Calculated properties

[DFT-r2SCAN] BiCu3Se4 in Pmn2_1 (remark: metallic, and in good metals electrons carry most of the heat): bulk over shear modulus = 4.37, longitudinal sound speed = 3.60 km/s, transverse sound speed = 1.51 km/s, mean sound speed = 1.71 km/s, Debye temperature = 178 K, minimum lattice thermal conductivity = 0.45 W/(m K)
[DFT-r2SCAN] CaGeIrO6 in P-31c: bulk over shear modulus = 2.08, longitudinal sound speed = 5.72 km/s, transverse sound speed = 3.10 km/s, mean sound speed = 3.46 km/s, Debye temperature = 445 K, minimum lattice thermal conductivity = 1.2 W/(m K)
[DFT-r2SCAN] TaNbGaC in P-3m1 (remark: metallic, and in good metals electrons carry most of the heat): bulk over shear modulus = 1.70, longitudinal sound speed = 5.87 km/s, transverse sound speed = 3.37 km/s, mean sound speed = 3.75 km/s, Debye temperature = 459 K, minimum lattice thermal conductivity = 1.2 W/(m K)
[r²SCAN+U] BiMn2PtO8 in Cmmm (remark: metallic, and in good metals electrons carry most of the heat): bulk over shear modulus = 2.43, longitudinal sound speed = 6.30 km/s, transverse sound speed = 3.25 km/s, mean sound speed = 3.63 km/s, Debye temperature = 486 K, minimum lattice thermal conductivity = 1.4 W/(m K)